DFT results

the first intermediate in the aqueous cleavage of the Si-N bond of Si(NHSiH3)(OH)2-NHSiH3 (a cluster model of silicon nitride) by OH⁻, 3 further explicit waters, etchant at 1 mol/L, associative path; at this point: adduct | B3LYP-D4/C-PCM | Si–N(leaving group) distance: 1.769 Å
monolayer WS2 with an adsorbed Al_5 cluster, energetically preferred 3D or upright adsorption geometry | r2SCAN+rVV10 | minimum Al-Al interatomic distance in the cluster: 2.52 Å | shortest bond length to surface S: 2.43 Å | cluster net charge from Bader analysis: 1.12 e | net spin magnetisation of the cluster by Hirshfeld partitioning: 0.4 μ_B | adhesion energy from a single-point free-cluster reference at the supported geometry (positive if bound): 1.56 eV
tetragonal (P42/nmc) Hf0.5Zr0.5O2 with Al on 6.25% of the cation sites and compensating vacancies on 1.56% of the O sites, clamped to the polar phase's (111) plane at -1% biaxial strain, in its own lowest orientation, one quasi-random Hf15Zr15Al2O63 cell | r2SCAN+rVV10 (remark: the tetragonal cell is distorted, and is tetragonal only on average) | ρ: 7.986 g/cm^3 | effective polar phonon frequency: 230 cm-1
gas-phase ion-pair formation e⁻ + MoCl5(NHMe2) → MoCl5⁻ + HNMe2⁺ + e⁻ | PBE0-D3(BJ)//ωB97X-D3(BJ) (remark: not checked against measurements) | thermodynamic energy threshold E_thr at 0 K: 5.09 eV
β-Ga2O3 (space group C2/m, no. 12), N_O center, O site surrounded by 3 Ga atoms averaging 1.87 Å away, m_tot(q = +2) = 1 μB, m_tot(q = +1) = 0 μB, q = +2 not in its ground-state configuration | HISS (remark: such values missed their lab check) | ΔE_rel at q = +2, initial geometry q = +1: 1.10 eV | Huang–Rhys S of the final charge state +2 after a vertical transition at the geometry of charge state +1: 29 | effective harmonic phonon energy of the q = +2 potential energy curve in the +2/+1 configuration coordinate diagram: 31 meV | ΔE_rel at q = +1, initial geometry q = +2: 1.60 eV | Huang–Rhys S of the final charge state +1 after a vertical transition at the geometry of charge state +2: 39 | effective harmonic phonon energy of the q = +1 potential energy curve in the +2/+1 configuration coordinate diagram: 37 meV
aqueous-phase reaction of Y(OH)2(OYF(OH)(H2O))(H2O) with H2O to give YF(OH)2(H2O) and Y(OH)3(H2O), 1 M undissociated species in pure water, implicit solvent only | r2SCAN-D4/SMD//B3LYP-D4 (remark: checked against only a few measurements) | Gibbs free energy of reaction at 25 °C: 43.3 kJ mol⁻¹
0.25 ML O(fcc)/Ir(111)-(2×2), N atom (bonded to H and 2 Si; donating an H bond to O) of intact adsorbed SiMe3(NHSiMe3), at a coverage of 0.98/nm² | RPBE ΔSCF on r2SCAN+rVV10 geometries (remark: not checked against measurements) | core-level N 1s binding-energy shift (relative to N bonded to H and 2 Si in gaseous SiMe3(NHSiMe3), after adding the adsorbate-free surface's work function): -0.65 eV
amorphous Si3N4 with 4.3 NH2 and 4.3 NH per nm², reaction N-H* + Ru(cymene)(chd) → N-Ru(cymene)(chd·H)* (Ru(cymene)(chd) = (1,3-cyclohexadiene)(p-cymene)ruthenium) at a full inhibitor layer of acetic acid (bound by AcOH + NH2* → C2H3O2* + NH3; 4.3 per nm²), 1.16 nm² cell | rev-vdW-DF2//r2SCAN+rVV10 (remark: not checked against measurements; a spectator ligand has slipped on or left its metal; its edge-sharing tetrahedra may be unusually reactive; one patch of a glass that a learned potential made; the slab has a lower form) | ETS relative to the separated reactants: 2.20 eV | activation barrier from the adsorbed state: 3.05 eV | transition-state destabilization by the inhibitor (positive if raised), inhibited minus uninhibited surface at their respective best sites: 1.51 eV | ΔE, separated reactants → adsorbed products: 1.30 eV
ligand exchange [MoO2(OH)2(H2O)] + C6H8O7 → [MoO2(C6H7O7)(OH)] + 2 H2O in water, ligand, in any protonation state: citrate | r2SCAN-D4/SMD//B3LYP-D4 with 12 explicit outer waters (remark: not checked against measurements, and ωB97M-V/SMD's mean absolute error on binding constants is 1.8 log units) | log Keq at 25 °C: 8.3
splitting of RuO(OH)* into co-products RuO* and OH* on the (0001) face of ruthenium | rev-vdW-DF2 (remark: this method puts whole depositions too far uphill) | reaction energy with each species adsorbed separately: 0.28 eV
adsorbed cyclic C(CC)CCHCHCH on the IrAl(110) surface exposing both Al and Ir | rev-vdW-DF2 | nearest surface Ir distance from adsorbate C: 2.00 Å | nearest surface Al distance from adsorbate C: 2.15 Å | maximum C–C bond distance in the adsorbate: 1.49 Å
alpha-quartz SiO2, (V_O–P_Si) defect complex, charge 0, spin 1/2, about C1 symmetry, nucleus: Si with 3 O at 1.64 Å, with the most spin | HSE06 (remark: the isotropic part lacks core polarization) | ²⁹Si isotropic hyperfine coupling constant: -981 MHz | axial spin-dipolar term b of the ²⁹Si A-tensor (A∥ = a_iso + 2b): -40.3 MHz
Si(111):H with one H on every atop site, band of the scissor of CH2 bonded to C and N (mixed with the antisymmetric deformation of CH3 bonded to C; 2 modes per cell) at the reacting site after the step Si-H* + Hf(NEtMe)4 → Si-Hf(NEtMe)3* + HNEtMe, in-plane cell area of 1.2 nm² | r2SCAN+rVV10 (remark: not checked against measurements; this method's intensities are noisy on Si and Ge, and weak ones by twofold or more; the product may have lower forms) | IR intensity per cell with the field normal to the surface: 1.3 km/mol
adsorbed C2H6 on Al/Rh-terminated RhAl(110) | rev-vdW-DF2 (remark: this method missed its lab check on binding energies) | ΔG_ads (harmonic approximation, 200 °C, 10 Pa): 0.72 eV | ΔG_ads (harmonic approximation, 300 °C, 10 Pa): 0.91 eV | ΔG_ads (harmonic approximation, 400 °C, 10 Pa): 1.10 eV
AlN (wurtzite), Mg content 12.5% and Ge content 12.5% of cation sites, zero external stress, random alloy modelled by one Al36Mg6Ge6N48 SQS | PBEsol (remark: not checked against measurements) | a lattice parameter: 3.147 Å | c-axis lattice constant: 5.038 Å
a free-standing (110) film of 8 cation layers cut from monoclinic (P21/c) Hf0.5Zr0.5O2, Hf and Zr in alternate planes, with 1 × (O replaced by NH) on each face per 38 Å² cell | r2SCAN+rVV10 (remark: the same calculation in HSE06 missed its lab check; sensitive to the arrangement of H; the k-mesh can miss a band edge) | IP (bulk VBM, higher-vacuum-level side): 5.89 eV | ionisation energy I from bulk Ev at the face with lower E_vac: 5.84 eV
gas-phase reaction CH3CH(CH3)OH → CH3CHOH + CH3 | a collision-limit estimate on r2SCAN-D4//PBE0-D3(BJ) with Lindemann falloff (remark: not checked against measurements) | log10 of an upper bound on the rate constant in s⁻¹ at 300 °C, in 100 Pa of N2: -10.4
first reaction intermediate formed when H2SO4 breaks the In-P bond of In(OH)2(H2O)-PH2 (a model cluster for InP) in water, 3 further explicit waters, etchant at 1 mol/L, its parts already together, a path on which the metal first binds the new group; at this point: with the bond whole and a new group other than water on the metal | ωB97M-V/SMD//B3LYP-D4 | WBI(In–P_leaving): 0.97 | IAO-derived charge of the indium center: 1.34 e | q_IAO(leaving P): -0.22 e
gaseous VMe4⁻, anion of: tetramethylvanadium | ωB97M-V//ωB97X-D3(BJ) | lowest-energy spin multiplicity: 3
(111) SrTiO3/BaTiO3 perovskite SL, 2 and 2 cation planes in turn, stress-free, space group Cm, pseudocubic axes a ≤ b ≤ c, single domain at 0 K and fixed strain | r2SCAN+rVV10 with PBEsol's Born charges and ε∞ (remark: this method missed its lab check; seems to include a switch that may be irreversible; the cell is polar, so this may be a frozen ferroelectric's response; omits the quantum motion that keeps real SrTiO3 non-polar) | εr (E ⊥ layers, between ±1 MV/cm): 391 | polarization induced by 1 MV/cm (normal to the layers, in the stiffer sense): 26.65 μC/cm² | energy density stored at 1 MV/cm (normal to the layers, in the stiffer sense): 6.11 J/cm³ | polarization induced by 1 MV/cm (normal to the layers, in the softer sense): 42.46 μC/cm² | energy density stored at 1 MV/cm (normal to the layers, in the softer sense): 6.04 J/cm³
Au adatom on a freestanding 1T-phase PtSe2 monolayer | r2SCAN+rVV10 | equilibrium charge state at midgap: 0.00 e
Ge(111):H (1 H per top Ge), etch step (*Ge)3GeH + HF(g) + NH3(g) → (*Ge)3GeF + H2(g) + NH3(g) (HF replacing H, with NH3 as the proton's relay), simulation cell of 1.25 nm² | HSE06-D3(BJ)//r2SCAN+rVV10 (remark: its k-points omit Γ, so the gap may be too wide) | calculated Eg of the thin slab before reaction, surface states included: 1.82 eV | pre-reaction highest occupied energy level of the slab with respect to vacuum: -4.87 eV | lowest unoccupied level of the slab relative to the vacuum level before reaction: -3.05 eV | calculated thin-slab band gap including surface states at the transition state: 1.78 eV | calculated thin-slab band gap including surface states after the reaction step and removal of any gaseous product: 1.81 eV | vacuum-aligned highest occupied level of the product slab, free of gaseous products: -5.17 eV
gas-phase reaction e + RuCl(CO)3 → Ru(CO)3 + Cl⁺ + 2e | ωB97M-V//ωB97X-D3(BJ) (remark: not checked against measurements) | thermodynamic energy threshold E_thr at 0 K: 16.65 eV
first intermediate in the aqueous cleavage of the Si-Si bond of SiH2(OH)-SiH3 (a cluster model of silicon) by F⁻, 3 further explicit waters, etchant at 1 mol/L, associative path; at this point: adduct | B3LYP-D4/C-PCM | internuclear distance of the scissile Si–Si bond to the leaving group: 2.361 Å | Si-F bond length (entering group): 1.885 Å | angle between the newly formed bond and the leaving-group bond: 85 degrees